Simulation summary

Within r2SCAN+U+rVV10, spinel Mn ferrite in Fd$\bar{3}$m, #227 is found to have a r2SCAN+U full-QHA orientation-averaged linear expansion coefficient α$_{L}$(300 K) of 6.1 ppm/°C and a fraction of the positive contribution to thermal expansion canceled by modes with negative Grüneisen parameters at 300 K (r2SCAN+U) of 8 %. In the lab, MnFe2O4 (Fd-3m) shows a linear thermal expansion coefficient of 12.11 10⁻⁶/K (spinel).
Within r²SCAN, Cu2BeGeSe4 in I-4 is found to have a shear modulus of elasticity of 37 GPa and a Young modulus of 94 GPa.
The (1$\bar{1}$2) facet of Pt$_{3}$Ni$_{2}$ in P$\bar{1}$, #2 was studied in r²SCAN, where its E$_{surf}$ equals 1.72 J/m².
Within r2SCAN+rVV10, against HSE06's band edges, P replacing Te in zinc blende magnesium telluride is found to have an acceptor ionisation energy (E$_{A}$ − E$_{V}$) of 0.98 eV and a depth ΔE of the deepest defect level from the closer of E$_{c}$ and E$_{v}$ of 0.98 eV.